With GW (G₀W₀@PBE), we obtain for W4S3Se4Te (P3m1) (at 2 GPa) a calculated band gap of 0.90 eV. Calculations on anatase-type SnO2 (+3% strain along the [001] axis, no transverse cell relaxation) with LDA (VWN) yield a calculated smallest direct gap of 1.669 eV. Experiment gives unstrained SnO2 (P42/mnm) a band gap of 3.5 eV (approximate).